Calculated properties

Formula	Symmetry	Case	Method	Result	experiment
Cu$_{3}$Sb	Fm$\bar{3}$m	-	r2SCAN	E$_{form}$ 0.21 eV/atom	Cu3Sb (phase not stated): formation enthalpy = -2.5 kcal/mol (298 K)
C$_{14}$H$_{3}$F$_{4}$	P$\bar{6}$	-	r2SCAN	E$_{form}$ -0.54 eV/atom	-
LiTiOF$_{3}$	Pc	-	r²SCANh	calculated minimum direct band gap 4.86 eV; mass per unit volume 3.37 g/cc; energy relative to competing phases 9 meV per atom	-
HgGeS	Imm2	-	r²SCAN+rVV10	E$_{form}$ -0.14 eV/atom	-
PON	P4$_{1}$	-	r²SCAN, quasi-harmonic to first order	mean linear thermal expansion coefficient at 300 K from r2SCAN 5.8 ppm/°C; mean α$_{L}$ (r²SCAN, 300–1000 K) 7.7 ppm/°C; r2SCAN-calculated mean Grüneisen constant at 300 K 0.40; α$_{V}$ B$_{T}$ (300 K, r²SCAN) 0.74 MPa/K	-
AlMoO$_{3}$	R3c	-	r²SCAN+U	E$_{form}$ -2.57 eV/atom	-
Ag$_{3}$TaS$_{4}$	Pnma	-	r²SCAN+rVV10	total magnetic moment per atom 0.00 μB per atom	-
Cu$_{2}$NiO$_{4}$	C2/c	-	r²SCAN+U	modulus of rigidity 63 GPa; E 166 GPa	-
CsW2(NO2)F14	P-1	(110) surface	r²SCAN+rVV10	surface energy γ 0.19 J/m2	-
(2 1 1)-oriented BaSrScTaO$_{6}$ surface	I$\bar{4}$	-	r2SCAN	surface energy γ 1.37 J/m2	-
(10$\bar{1}$2)-oriented ScNb$_{4}$B$_{6}$P$_{2}$ surface	P$\bar{6}$m2	-	r2SCAN	surface energy γ 2.65 J/m2	-
(1 0 $\bar{1}$)-oriented CrHfSbO$_{6}$ surface	P2$_{1}$/c	-	r²SCAN+U	surface energy γ 1.64 J/m2	-